DFT results

rev-vdW-DF2//r2SCAN+rVV10 gives the reaction Ge2H6(g) → Ge2H5* + H* (dissociative adsorption) at the two atoms of one dimer (bare Si and bare Si) on clean Si(001) 2×1 (slab model with a 2.36 nm² lateral cell) (remark: r2SCAN+rVV10 missed its lab check on barriers) a ΔE‡ (from the adsorbed state) of 0.32 eV, an energy of the transition state above the separated reactants of -0.36 eV, an Ea,rev of 2.19 eV and an effective energy barrier (largest climb from any state to any later state on the path) of 0.32 eV. ωB97M-V//r2SCAN+rVV10 with a CCSD(T) cluster correction predicts that the etch step (*O)2SiF2 + H2O(g) → (*O)SiF2(OH) + *OH (H2O breaking the Si-O back bond; once the site has reacted with 1 HF) on a-SiO₂ surface, OH coverage 4.1 nm⁻² (starting geometry around one Si atom: Si-F bonds of 1.57 and 1.57 Å, Si-O bonds of 1.61 and 1.61 Å, in a cell of 1.45 nm²) (remark: r2SCAN+rVV10 missed its lab check on barriers; a higher saddle may lie on the way; one patch of a glass that a learned potential made; one site of one small amorphous model; the surface is metastable, as it has a lower form) has a barrier height measured from the adsorbed state of 1.76 eV, a ΔETS (relative to the separated reactants) of 1.04 eV and a reverse reaction barrier of 1.36 eV.